Calculated properties

| Crystal | Space group | Case | Functional | Remark | Result | experiment |
|---|---|---|---|---|---|---|
| diamond cubic silicon | No. 227 | substitutional yttrium, charge 0, spin 1/2, about C1 symmetry, nucleus: Si with 4 Si at 2.35 to 2.36 Å, 5.33 Å from the atom with the most spin | r2SCAN on HSE06 geometries | sensitive to the k-mesh | spin density integrated over the atom's Voronoi cell 0.026 electrons | - |
| gaseous Mo(NH2O)(OH)Br2 | - | - | ωB97M-V//ωB97X-D3(BJ) | - | multiplicity of the most stable spin state 3 | - |
| δ-dinickel silicide | - | - | RPBE//rev-vdW-DF2 | - | E_form -0.52 eV atom⁻¹ | formation enthalpy = -132 kJ/mol (anti-PbCl2 type, low-temperature form, 298 K) |
| amorphous Al2O3 with 7.2 OH per nm² | - | reaction O-H* + GeH4 → O-GeH3* + H2, 1.11 nm² cell | optB88-vdW//r2SCAN+rVV10 | r2SCAN+rVV10 missed its lab check on barriers; a higher saddle may lie on the way; a lower path may exist; includes a surface proton's move; one patch of a glass that a learned potential made; other bonds change too; the slab has a lower form | barrier height measured from the adsorbed state 1.69 eV | - |
| gaseous WSCl | - | name: chlorosulfidotungsten | binary-encounter-Bethe (BEB) theory on Hartree-Fock orbitals with an ωB97M-V threshold | not checked against measurements; Hartree-Fock's electronic state may differ from DFT's | maximum total electron ionization cross section σ_max 11.4 Å²; incident electron energy at maximum ionization cross section 66 eV | - |
| hydroxylated β-Ga2O3(010), with 5.8 terminal OH and 5.8 bridging OH per nm² | - | surface O atom (bonded to H and Ga, and to Ga of the adsorbate; 0.3 Å below the adsorbate-free surface's top heavy atom) beside the adsorbed product of the step O-H* + GaMe3 → O-GaMe2* + CH4, coverage 0.73 per nm² | HSE06 ΔSCF on r2SCAN+rVV10 geometries | its lab check passed, but had no case like this; the product may have lower forms | O 1s binding energy (referenced to the vacuum level of the adsorbate-free surface, calibrated to one measured line) 537.45 eV; O 1s relative binding energy (substrate line set to zero) 1.69 eV | - |
| HfNiSi | No. 62 | r2SCAN-relaxed structure, b < a < c | HSE06 | its Fermi surface is small, so slight doping could change this greatly | (ρ₀λ)_a, constant mean free path 197 ×10⁻¹⁶ Ω m²; resistivity–mean free path product for transport along b, constant-λ approximation 106 ×10⁻¹⁶ Ω m²; resistivity–mean free path product for transport along c, constant-λ approximation 186 ×10⁻¹⁶ Ω m²; ρλ product (constant mean free path, from the direction-averaged conductivity) 151 ×10⁻¹⁶ Ω m² | - |
| neutral N atom interacting with a second neutral N atom in vacuum | - | lowest electronic state found, head-on collision, vs. center-of-mass energy | scalar-relativistic CCSD(T) | not checked against measurements | distance of closest approach at 1000 eV 0.2187 angstrom; distance of closest approach at 3000 eV 0.119 angstrom | - |
| diamond (carbon) | - | substitutional aluminum next to substitutional boron, ground-state structure at each charge state q | DD-r2SCAN | - | (+/0) CTL above the VBM 0.14 eV; shift per unit pressure of the (+1/0) defect level measured from the valence band edge, E_T − E_V 2 meV/GPa; rate of change with pressure of E_C − E_T for the (+1/0) level 4 meV/GPa | - |
| alpha-cristobalite SiO2 (101) surface carrying 4.9 × 10¹⁴ single silanols/cm² | - | band of the Zr-Cl stretch of Cl bonded to Zr (mixed with the skeletal bend at Hf bonded to five O; one mode per cell) at the reacting site after the step Hf-O-H* + ZrCl4 → Hf-O-ZrCl3* + HCl (earlier: HfCl4 binds at O-H and loses Cl as HCl, then H2O replaces the grafted group's Cl with OH, releasing HCl (three times)), slab model with a cell area of 1.6 nm² | rev-vdW-DF2 | such values missed their lab check in r2SCAN+rVV10; the product may have lower forms; less sure, as it couples to atoms that were held | harmonic vibrational wavenumber ν̃ 300 cm⁻¹ | - |
| SiH3N(CH3)2 + HI → SiH2IN(CH3)2 + H2 (gas-phase protonolysis) | - | - | ωB97M-V//ωB97X-D3(BJ) | this method missed its lab check on activation energies | ΔH‡ (298 K, singlet path, vs. separated reactants) 106.0 kJ mol⁻¹ | - |
| Nb (niobium) | No. 229 | cobalt–vacancy pair moving on the niobium sublattice, path: the lowest for long-range travel | RPBE | an unconfirmed saddle | diffusion barrier 1.35 eV | - |
| gas-phase dissociative ionization e⁻ + BCpCl2 → BCl2 + Cp⁺ + 2 e⁻ | - | - | ωB97M-V//ωB97X-D3(BJ) | not checked against measurements | 0 K thermochemical threshold energy 12.01 eV | - |
| Ca2Ni12As7 | No. 174 | after r2SCAN structural relaxation | HSE06 + Boltzmann transport with a constant mean free path | the same calculation in r2SCAN missed its lab check; the mean Hall coefficient's sign depends on the scattering that is assumed; so anisotropic that a polycrystal's value can lie far from the mean | Hall carrier concentration n_H at 295 K (from the magnitude of the mean R_H) 6.24 ×10²² cm⁻³; Hall mobility at 295 K normalized to a 1 nm mean free path 0.560 cm²/Vs | - |
| reaction Ru(acac)2(CO)2(g) → Ru(s) + Hacac(g) + 3 CH2CO(g) + CO(g) | - | Hacac: acetylacetone (enol), acac: acetylacetonate | optB88-vdW//rev-vdW-DF2 | this method missed its lab check, putting depositions too far uphill | reaction energy (electronic) 5.41 eV; thermodynamic driving force as ΔG of reaction at 200 °C, each gas at 1 bar 1.78 eV; thermodynamic driving force as ΔG of reaction at 300 °C, each gas at 1 bar 1.11 eV; thermodynamic driving force as ΔG of reaction at 400 °C, each gas at 1 bar 0.45 eV | - |
| CCCHO_ads on rhodium (211) | - | - | rev-vdW-DF2 | - | q_Bader(ads) -0.71 e; work function change upon adsorption at one adsorbate per 1.07 nm² -0.21 eV; maximum harmonic vibrational wavenumber of the adsorbate 2944 cm⁻¹ | - |
| am-InGaZnO4 | - | In atom (neighbours O at 2.08, 2.09, 2.13, 2.20 and 2.27 Å; nearest metal Zn at 3.11 Å; 2.35 Å from the defect) at an O vacancy (charge +2; the missing O was bonded to 3 In and 1 Zn; nearest metals In at 2.2 Å, In at 2.4 Å, Zn at 2.5 Å, In at 2.5 Å and Zn at 3.1 Å) | LAK ΔSCF on r2SCAN geometries | not checked against measurements; a learned potential made the glass; without the cell's charged background, about 0.2 eV higher per unit of positive charge | ΔE_B(In 3d) with respect to the pristine-film In average 0.62 eV | - |
| F–Ni pair (neutral atoms, isolated) | - | projectile: Ni, target: F at rest, energy: lab frame, scattering: classical, potential: repulsive part, state: lowest found | scalar-relativistic r2SCAN | not checked against measurements | nuclear stopping cross section per target atom at a projectile energy of 409 eV 339 eV Å²; nuclear stopping cross section per target atom at a projectile energy of 1227 eV 583 eV Å²; nuclear stopping cross section per target atom at a projectile energy of 4089 eV 955 eV Å²; nuclear stopping cross section per target atom at a projectile energy of 12268 eV 1320 eV Å² | - |
| H-passivated Ge(110) | - | reaction Si3H8(g) + H* → SiH3* + Si2H6(g) (exchange with a surface group; the two bonds swap partners) at a surface Ge atom, 1.36 nm² simulation cell | r2SCAN+rVV10 | not checked against measurements; a lower path may exist | ΔE‡ (from the adsorbed state) 2.15 eV; E_TS relative to separated reactants 1.81 eV; reverse activation energy from the adsorbed products 2.36 eV; overall reaction barrier, maximum energy rise from any state to a subsequent state, including product desorption 2.15 eV | - |
| 4H-SiC | P63mc | Cl on C's site next to interstitial F, in its lowest form at each charge | r²SCAN | not checked against measurements | (+/0) CTL above the VBM 2.01 eV; shift per unit pressure of the (+1/0) defect level measured from the valence band edge, E_T − E_V 4 meV/GPa; rate of change with pressure of E_C − E_T for the (+1/0) level -2 meV/GPa | - |
| amorphous oxide of In and Zn in the atomic ratio 1:1 | - | O atom (bonded to 3 In and 1 Zn; 3.08 Å from the defect) at an O vacancy (charge 0; the missing O was bonded to 1 In and 3 Zn; nearest metals In at 1.5 Å, Zn at 1.7 Å, Zn at 2.4 Å, Zn at 2.4 Å and In at 3.4 Å) | HSE06 on r2SCAN geometries | such values missed their lab check; a learned potential made the glass | ¹⁷O C_Q -0.82 MHz | - |
| pristine cobalt (0001) substrate | - | surface Co atom (bonded to 9 Co, and to C of the adsorbate; level with the adsorbate-free surface's top heavy atom; one of 6 alike) beside reacted GaMe3 (split into CH3Ga (on Co) and 2 × CH3 (on Co)), θ = 1.19 nm⁻² | PBEsol ΔSCF on r2SCAN+rVV10 geometries | its lab check passed, but had no case like this; other products may be lower; about the mean of a spin-split line | Co 2p3/2 relative binding energy (substrate line set to zero) -0.15 eV | - |
| SnP3 (tin triphosphide) | No. 166 | after r2SCAN structural relaxation | LAK + Boltzmann transport with a constant mean free path | the same calculation in r2SCAN missed its lab check | low-field Hall coefficient R_0 for H ∥ a at T = 295 K -3.30 ×10⁻¹⁰ m³/C; low-field ordinary Hall coefficient R_H at 295 K for B ∥ c -0.120 ×10⁻¹⁰ m³/C; ordinary R_H at 295 K (low-field limit, directional average, negative if electron-like) -2.24 ×10⁻¹⁰ m³/C | - |
| hexagonal gallium nitride | - | silicon-on-gallium substitution next to a vacancy on the nitrogen sublattice, N↑ − N↓ equivalent to 1 μB at q = +3 and 0 μB at q = +2, higher-lying local minimum at q = +3 | HISS | one charge is never the lowest (negative U); the pair isn't bound at some charges; this method missed its lab check | (3+/2+) CTL above the VBM 0.56 eV; (3+/2+) CTL below the CBM 3.50 eV | - |